Computed values

magnesium germanium nitride (MgGeN2) [P3m1] was studied in PET-OMat-S (machine-learned potential) (remark: without LO-TO splitting), where its highest phonon wavenumber at q = 0 (without LO–TO splitting) equals 787 cm^-1.
Within LDA, Cr2NbHf2N5 [R3m] (-3% biaxial (0001) strain at constant perpendicular cell length) is found to have a mean nearest-neighbour distance of 2.072 angstrom, a shortest Hf nearest-neighbour distance of 2.147 angstrom and a longest center-to-vertex distance in the Hf coordination polyhedron of 2.179 angstrom.
Within PBE, a 2D sheet of tungsten diselenide (WSe2) (+2% in-plane biaxial strain) is found to have an IP of 5.2 eV.
Within PET-OMat-S (machine-learned potential), AlIn2N2As [P3m1] is found to have a lowest zone-center optical phonon frequency (negative if imaginary) of 31.91 cm^-1.
Within r2SCAN+rVV10, In2S2Se [P-3m1] is found to have a density of states N(E) averaged over approximately E_F ± 0.2 eV of 0.196 states/eV per atom.
ZrReS4 [P-6m2] (on the lattice of MoReS4) was studied in vdW-DF, where its density of states N(E) averaged over approximately E_F ± 0.2 eV equals 0.710 states/eV per atom.
Within PET-OMat-S (machine-learned potential), Pb3Ge2Si [P3m1] (under an applied pressure of 0.5 GPa) is found to have an average volume per atom of 32 Å^3/atom.
PtZn3SiS2 [R-3m] was studied in PET-OMat-S (machine-learned potential), where its elastic tensor component C44 equals 12.95 GPa.